## tantalum ditelluride (TaTe2) [R-3m]
r2SCAN+rVV10 results
5d-projected electron count per Ta site in the occupied bands: 4.1
band center ε_5d − EF of occupied Ta states: -2.84 eV
5s-projected electron count per Te site in the occupied bands: 1.8
band center ε_5s − EF of occupied Te states: -11.67 eV
5p-projected electron count per Te site in the occupied bands: 4.2
band center ε_5p − EF of occupied Te states: -3.38 eV

## NpSe2I12 [R-3m]
r2SCAN+rVV10 results
6d-projected electron count per Np site in the occupied bands: 2.3
5f-projected electron count per Np site in the occupied bands: 4.0
centre of gravity of the occupied Np 5f states with respect to the top of the valence band: -0.95 eV
4p-projected electron count per Se site in the occupied bands: 3.9
5p-projected electron count per I site in the occupied bands: 5.1
centre of gravity of the occupied I 5p states with respect to the top of the valence band: -1.49 eV

## GaNaSeS [Cc]
r2SCAN+rVV10 results
4s-projected electron count per Ga site in the occupied bands: 1.0
centre of gravity of the occupied Ga 4s states with respect to the top of the valence band: -7.15 eV
4p-projected electron count per Ga site in the occupied bands: 1.7
4p-projected electron count per Se site in the occupied bands: 4.7
centre of gravity of the occupied Se 4p states with respect to the top of the valence band: -1.63 eV
3p-projected electron count per S site in the occupied bands: 4.8

## Y3Ca3N5 [P-1]
DFT (r2SCAN) results
4d-projected electron count per Y site in the occupied bands: 1.6
centre of gravity of the occupied Y 4d states with respect to the top of the valence band: -1.53 eV
2p-projected electron count per N site in the occupied bands: 4.4
centre of gravity of the occupied N 2p states with respect to the top of the valence band: -1.14 eV

## CdZnO2 [I-42d]
DFT (r2SCAN) results
4d-projected electron count per Cd site in the occupied bands: 9.9
centre of gravity of the occupied Cd 4d states with respect to the top of the valence band: -6.94 eV
3d-projected electron count per Zn site in the occupied bands: 9.9
centre of gravity of the occupied Zn 3d states with respect to the top of the valence band: -4.46 eV
2p-projected electron count per O site in the occupied bands: 5.4
centre of gravity of the occupied O 2p states with respect to the top of the valence band: -2.58 eV

## InAg3La4 [R-3m]
DFT (r2SCAN) results
5s-projected electron count per In site in the occupied bands: 1.2
band center ε_5s − EF of occupied In states: -5.42 eV
5p-projected electron count per In site in the occupied bands: 2.3
band center ε_5p − EF of occupied In states: -1.39 eV

## V2Nb4Si3C3 [C2/c]
DFT (r2SCAN) results
2p-projected electron count per C site in the occupied bands: 3.2
band center ε_2p − EF of occupied C states: -4.62 eV

## NiIr2Ge3 [R-3c]
DFT (r2SCAN) results
3d-projected electron count per Ni site in the occupied bands: 8.9
band center ε_3d − EF of occupied Ni states: -1.99 eV
5d-projected electron count per Ir site in the occupied bands: 8.1
band center ε_5d − EF of occupied Ir states: -3.29 eV
4s-projected electron count per Ge site in the occupied bands: 1.5
band center ε_4s − EF of occupied Ge states: -9.25 eV

## LaYPd5Ga2 [P4/mmm]
DFT (r2SCAN) results
5d-projected electron count per La site in the occupied bands: 2.2
band center ε_5d − EF of occupied La states: -3.03 eV
4f-projected electron count per La site in the occupied bands: 0.2
band center ε_4f − EF of occupied La states: -2.81 eV
4d-projected electron count per Y site in the occupied bands: 1.7
band center ε_4d − EF of occupied Y states: -2.79 eV

## InCo5La12 [Immm]
DFT (r2SCAN) results
5s-projected electron count per In site in the occupied bands: 1.2
band center ε_5s − EF of occupied In states: -5.39 eV
5p-projected electron count per In site in the occupied bands: 2.2
band center ε_5p − EF of occupied In states: -1.26 eV

## Sc2Mg2PtCuZn2 [P-4m2]
DFT (r2SCAN) results
3d-projected electron count per Zn site in the occupied bands: 10
band center ε_3d − EF of occupied Zn states: -7.46 eV

## C3H5F5O2S [P21/c]
r2SCAN+rVV10 results
2p-projected electron count per C site in the occupied bands: 2.7
centre of gravity of the occupied C 2p states with respect to the top of the valence band: -4.29 eV
1s-projected electron count per H site in the occupied bands: 0.6
centre of gravity of the occupied H 1s states with respect to the top of the valence band: -4.84 eV
2p-projected electron count per O site in the occupied bands: 4.7
centre of gravity of the occupied O 2p states with respect to the top of the valence band: -3.09 eV